DFT results

crystal  symmetry  case  theory  remark  result
Zn2SnCdTe4  I-4, tetragonal  -  DFT (r2SCAN)  without LO-TO splitting  ω_max(Γ) 171 cm^-1
TiHf3S8  C2/m, monoclinic  -  DFT (r2SCAN)  -  theoretical Eg (direct) 0.458 eV
GaZnSr  Imm2, orthorhombic  -  HSE03+SOC  -  density of electronic states g(E) within roughly 0.2 eV on either side of the Fermi level 0.361 states/eV per atom
Bi2MgS6  C2/m, monoclinic  -  DFT (r2SCAN)  without LO-TO splitting  ω_max(Γ) 527 cm^-1
GaAs (gallium arsenide)  P4/nmm, tetragonal  -  DFT (LDA)  -  density of electronic states g(E) within roughly 0.2 eV on either side of the Fermi level 0.279 states/eV per atom; Fermi velocity averaged over the Fermi surface 4.267 10⁵ m/s
Sn3GeO8  P-4m2, tetragonal  at 2.5 GPa  hybrid DFT (HSE06)  -  theoretical E_gap 3.03 eV
Zn3Hg3Se4Te2  Cm, monoclinic  at 1 GPa  Stillinger-Weber (force field)  -  atomic volume 26.8 Å3/atom
GaHf2C  R-3m, rhombohedral  -  DFT (LDA)  -  density of electronic states g(E) within roughly 0.2 eV on either side of the Fermi level 0.290 states/eV per atom; Fermi velocity averaged over the Fermi surface 6.185 10⁵ m/s
Mo10TiTa  P-1, triclinic  -  PET-MAD-S 1.6 (machine-learned potential)  -  formation energy -0.11 eV atom⁻¹
Sr2MgAlIn2  P1  -  r2SCAN+D3(BJ)  -  atomic volume 28.3 Å3/atom
AsTe  I4/mmm  -  rVV10  -  atomic volume 28.9 Å3/atom
AuPt5  P4/mmm, tetragonal  (001) biaxial strain, ε = -1.2%  r2SCAN+SOC  doubtful  strain energy 3.101 meV/atom